Q: What does r2SCAN meta-GGA give for a (100)-oriented surface of monoclinic Au3Ag4Sn2 [C2/m] (film thickness 8.9 Å)?
A: The surface energy is 0.78 J/m².

Q: What does HSE06 hybrid DFT give for a (110)-oriented surface of tetragonal LaYAgCu [P4mm] (film thickness 7.5 Å)?
A: The density of states within about 0.2 eV of the Fermi level is 0.668 states/eV per atom.

Task: estimate the r2SCAN meta-GGA result for Bi substituting for Zr in ZrPdSi [Pnma] (25% Bi).
Answer: lattice constant a 6.762 Å, lattice constant b 3.959 Å, lattice constant c 7.715 Å, mean distance from the doped site to its 15 nearest neighbours 3.173 Å and change in volume per atom 4.863 %

Q: What does RS-DDH give for InSiTe3 [P-31m]?
A: The computed widest gap near the Fermi level is 0.922 eV and the computed gap between filled and empty levels is 0.922 eV.

Task: estimate the HSE06 hybrid DFT result for a (100)-oriented surface of orthorhombic ordered Ga0.2Al0.8P0.2Sb0.8 [Imm2] (film thickness 8.5 Å).
Answer: surface energy 0.61 J/m²

Q: What does HSE06 hybrid DFT give for a (001)-oriented surface of monoclinic Sc3Ag2Ga4 [C2/m] (film thickness 7.3 Å) (remark: doubtful: it includes the strain energy of another functional's geometry)?
A: The surface energy is 1.17 J/m².

Q: What does r2SCAN+rVV10 give for a Cu-on-Pd substitution (Cu(Pd)) in trigonal potassium hexafluoropalladate(IV) [P-3m1] (1 out of 6)?
A: The net spin moment of the cell is 1.058 μB and the largest spin moment on one atom is 0.727 μB.

Q: What does PET-OMat-S (machine-learned potential) give for Zn substituting for Ge in Mn2PtGe [P4/mmm] (1 in 8)?
A: The substitution energy is 0.15 eV.

Q: What does LAK give for a neutral O vacancy (V(O)) (site 1 of 5) in orthorhombic silica [Cmc21] (O-rich environment, 24 atoms per supercell) (remark: doubtful: it includes the strain energy of another functional's geometry)?
A: The defect formation energy is 5.39 eV.

Q: What does DFT (PBEsol) give for a neutral Co-on-Li antisite (Co(Li)) in cubic LiZrCoGe [F-43m] (32-atom supercell, elemental reference states)?
A: The defect formation energy is 0.91 eV.

Q: What does DFT (PBEsol) give for neutral interstitial Te (Te(i)) in trigonal MgMnTeO6 [P312] (27-atom simulation cell) (remark: not the ground state)?
A: The net spin moment of the cell is 7 μB and the largest spin moment on one atom is 2.224 μB.

Q: What does r2SCAN meta-GGA give for a Sn-on-Ga substitution (Sn(Ga)) in tetragonal Sc2AgGa [P4/mmm] (1 out of 8)?
A: The lattice constant a is 3.350 Å, the lattice constant c is 6.976 Å, the mean distance from the doped site to its 8 nearest neighbours is 2.994 Å and the change in volume per atom is 1.340 %.

Task: estimate the HSE06 hybrid DFT result for the (110) surface of AmP [Fm-3m] (10.0 Å film).
Answer: density of states within about 0.2 eV of the Fermi level 0.261 states/eV per atom, spin polarisation near the Fermi level 91.88 % and largest spin moment on one atom 5.942 μB

Q: What does PBEsol+SOC give for cubic SrCa3Mg [Pm-3m]?
A: The density of states within about 0.4 eV of the Fermi level is 1.115 states/eV per atom.

Task: estimate the r2SCAN meta-GGA result for a (100) surface slab of Ti3PdAl2 (t_film ≈ 10 Å, surface ∥ parent {110}_tet, In replacing the outermost Al) (remark: doubtful).
Answer: density of states within about 0.2 eV of the Fermi level 0.728 states/eV per atom, spin polarisation near the Fermi level 9.35 % and largest spin moment on one atom 0.994 μB

Q: What does r2SCAN meta-GGA give for an Au-on-Rh substitution (Au(Rh)) in tetragonal ScTiRh [P4/nmm] (1 out of 8)?
A: The density of states within about 0.4 eV of the Fermi level is 0.867 states/eV per atom.